Calculated properties

- Ru4Na3O12 (R-3m): r²SCAN mean atomic volume 13.5 Å³/atom
- AuNaSb (P63/mmc): r²SCAN site magnetic moment (max.) 0.16 μ_B, magnetisation μ0M 0.07 T, spin polarization ratio at the Fermi energy (absolute value) 39 %, magnetic energy difference ΔE = E_other − EFM (lowest-energy other order) 10 meV per magnetic atom
- bismuth dioxide (BiO2) (C2/c): r2SCAN+D4 formation energy per atom -1.16 eV per atom
- HgScBr3 (P-3): r2SCAN+rVV10 mean atomic volume 30.2 Å³/atom
- Li4KI5 (I-4): r²SCAN formation energy per atom -1.42 eV per atom
- wurtzite-kesterite copper zinc silicon sulfide, no spin: r2SCANh calculated min. direct gap 2.93 eV, crystallographic density Dx 4.02 g/cc; vs experiment: Cu2ZnSiS4 (orthorhombic wurtz-stannite, Pmn21): density = 3.97 g/cm³ (calculated from X-ray cell); Cu2ZnSiS4 (wurtz-stannite, Pmn21): smallest direct gap = 3.32 eV (300 K)
- LiNiAsO4 (Cmcm): r2SCAN+U formation energy per atom -1.69 eV per atom
- Fe2TiS4 (I-42m): r²SCAN crystallographic density Dx 2.95 g/cc, energy relative to competing phases 116 meV atom⁻¹, cohesive energy of the solid 4.53 eV per atom